crystal  system  method  remark  result
methylated amorphous SiO2 (a model of SiOCH), with 2.8 Si-CH3 and 1.4 OH per nm²  tricarbonyl(trimethylenemethane)ruthenium adsorbed on a full inhibitor layer of (dimethylamino)trimethylsilane (bound by SiMe3(NMe2) + H* → SiC3H9* + C2H7N; 0.7 per nm²), 1.45 nm² cell, gas at 10 Pa  transition-state theory on r²SCAN+rVV10  not checked against measurements; one patch of a glass that a learned potential made; the slab may have a lower form; with estimated vibrations  log10 of the fractional coverage of physisorbed or chemisorbed intact molecules in equilibrium with the gas at 250 °C, not counting reactions -9.2
OH/NH-covered β-Si3N4(0001), with 6.0 OH nm⁻² and 6.0 NH nm⁻²  trichloro(cyclopentadienyl)hafnium adsorbed, lateral cell area 1.50 nm², under 10 Pa of gas  transition-state theory on optB88-vdW//r²SCAN+rVV10  not checked against measurements; includes a surface proton's move; the slab has a lower form  log10 of the fractional coverage of physisorbed or chemisorbed intact molecules in equilibrium with the gas at 250 °C, not counting reactions -3.5
clean Ru(0001) surface  (cyclopentadienyl)tris(dimethylamido)hafnium adsorbed on a full inhibitor layer of butanal (bound by butanal → C4H7O* + ½ H2; 3.8 per nm²), less one molecule per cell,, lateral cell area 1.57 nm², under 10 Pa of gas  transition-state theory on rev-vdW-DF2//r²SCAN+rVV10  not checked against measurements; the inhibitors move aside, over an unknown barrier; with estimated vibrations  log10 of the fractional coverage of physisorbed or chemisorbed intact molecules in equilibrium with the gas at 250 °C, not counting reactions -9.0
clean W(110) surface  MoCl5 adsorbed on a full inhibitor layer of acetylacetone (enol) (bound by Hacac → C5H7O2* + ½ H2; 2.7 per nm²), lateral cell area 1.48 nm², under 10 Pa of gas  transition-state theory on rev-vdW-DF2//r²SCAN+rVV10  not checked against measurements; the inhibitors move aside, over an unknown barrier; with estimated vibrations  log10 of the fractional coverage of physisorbed or chemisorbed intact molecules in equilibrium with the gas at 400 °C, not counting reactions -6.3
bare TiN(100) surface  bis(ethylcyclopentadienyl)ruthenium adsorbed on a full inhibitor layer of benzenethiol (bound by PhSH → C6H5S* + ½ H2; 2.8 per nm²), less one molecule per cell,, lateral cell area 1.78 nm², under 10 Pa of gas  transition-state theory on r²SCAN+rVV10  not checked against measurements; its electronic state is in doubt; with estimated vibrations  log10 of the fractional coverage of physisorbed or chemisorbed intact molecules in equilibrium with the gas at 250 °C, not counting reactions -6.4
a-HfO2 (6.7 OH/nm²)  (1-ethyl-1,4-cyclohexadiene)(ethylbenzene)ruthenium adsorbed, lateral cell area 1.19 nm², under 10 Pa of gas  transition-state theory on optB88-vdW//r²SCAN+rVV10  not checked against measurements; crowded by its periodic images; one patch of a glass that a learned potential made  log10 of the fractional coverage of physisorbed or chemisorbed intact molecules in equilibrium with the gas at 250 °C, not counting reactions -1.0
clean Mo(110) surface  MoO2Cl2 adsorbed on a full inhibitor layer of butanal (bound by butanal → C4H7O* + ½ H2; 5.9 per nm²), lateral cell area 1.54 nm², under 10 Pa of gas  transition-state theory on r²SCAN+rVV10  not checked against measurements; it binds more strongly between the inhibitors; the adsorbed precursor is ionized, so this holds only at about one per cell; with estimated vibrations  log10 of the fractional coverage of physisorbed or chemisorbed intact molecules in equilibrium with the gas at 400 °C, not counting reactions -7.9
a-Al2O3 (7.2 OH/nm²)  MoOCl4 adsorbed on a full inhibitor layer of aniline (bound by aniline + OH* → C6H6N* + H2O; 4.5 per nm²), lateral cell area 1.11 nm², under 10 Pa of gas  transition-state theory on optB88-vdW//r²SCAN+rVV10  not checked against measurements; one patch of a glass that a learned potential made; the adsorbed precursor is ionized, so this holds only at about one per cell; the slab has a lower form; with estimated vibrations  log10 of the fractional coverage of physisorbed or chemisorbed intact molecules in equilibrium with the gas at 400 °C, not counting reactions -6.6